Ir interstitial in a-SiO2 (charge state +2, E_F at midgap, averaged over the lowest-energy site of each cell) was studied in PBEsol on r²SCAN geometries (remark: not checked against measurements; a learned potential made the glass), where its E_sol (ref. bulk Ir) equals 7.82 eV and its formation energy with μ_Ir set to the energy of an isolated Ir atom equals -0.55 eV.

Within RPBE on r²SCAN geometries, Al on the O site in tetragonal iridium oxide (P42/mnm, No. 136) (remark: not checked against measurements) is found to have a solution energy of Al relative to bulk Al and O2 of 1.79 eV.

Co on the vanadium site in trigonal divanadium nitride (P-31m, No. 162) was studied in RPBE on r²SCAN geometries (remark: not checked against measurements), where its E_sol(Co), μ_Co = E_bulk(Co), μ_V = E_bulk(V) equals 1.90 eV.

One O atom captured by the Al monovacancy in tetragonal niobium trialuminide (I4/mmm, No. 139) (minimum-energy V_Al site, O neighbors: 4 Al + 1 Nb, incl. E_f(V_Al), μ_O from O2(g), μ_Al from elemental Al) was studied in r²SCAN+rVV10 on rescaled r²SCAN geometries (remark: not checked against measurements), where its heat of solution without zero-point correction equals 0.22 eV and its solution energy E_sol with r²SCAN ZPE equals 0.24 eV.

Within HSE06 on r²SCAN geometries, an added Mg atom in a-SiCN:H (H content 39 at.%) (charge state 0, averaged over the lowest-energy site in each cell) (remark: not checked against measurements; the glass is a bond-switching model) is found to have a formation energy with μ_Mg set to the energy of an isolated Mg atom of -1.45 eV.

Within r2SCAN, an extra K atom in amorphous ZrO2 (charge +1, Fermi level at mid-gap, mean over cells' lowest sites) (remark: not checked against measurements; a learned potential made the glass) is found to have an E_sol (ref. bulk K) of -1.45 eV and a formation energy with μ_K set to the energy of an isolated K atom of -2.29 eV.

Within PBEsol on rescaled r²SCAN geometries, one H atom captured by the Mo monovacancy in orthorhombic molybdenum mononitride (Pnma, No. 62) (H coordinated by 1 N, vacancy formation energy included, H referenced to H2 gas and removed Mo to elemental Mo) (remark: not checked against measurements; the defect's cell may have distorted, which slightly raises its energy) is found to have a heat of solution without zero-point correction of 1.77 eV and a solution energy E_sol with r²SCAN ZPE of 1.94 eV.

Within r²SCAN+rVV10 on rescaled r²SCAN geometries, one H atom captured by the B monovacancy in hexagonal zirconium diboride (P6/mmm, No. 191) (H coordination: 1 B, incl. E_f(V_B) vs. elemental B, H source: H2 gas) (remark: not checked against measurements) is found to have a heat of solution without zero-point correction of 2.79 eV and a solution energy E_sol with r²SCAN ZPE of 2.85 eV.